DFT results

At the r2SCAN+U level, PtFeLi3O5 (space group C2/m) shows an atomic volume of 9.3 Å³/atom.